Computed values

amorphous HfO2 film surface with an areal OH density of 6.7/nm², reaction O-H* + Hf(NMe2)4 → O-Hf(NMe2)3* + HNMe2 (Hf(NMe2)4 = tetrakis(dimethylamido)hafnium) at a full inhibitor layer of benzotriazole (bound by benzotriazole + OH* → C6H4N3* + H2O; 4.2 per nm²), 1.19 nm² surface unit cell, gas-phase pressure of 10 Pa; transition-state theory on HSE06-D3(BJ)//r2SCAN+rVV10 (remark: not checked against measurements; a higher saddle may lie on the way; a surface atom is drawn up, over an unknown barrier; an unconfirmed saddle; one patch of a glass that a learned potential made; with estimated vibrations); log10 of the rate constant of the reaction from the adsorbed state in s⁻¹ (250 °C): -23.9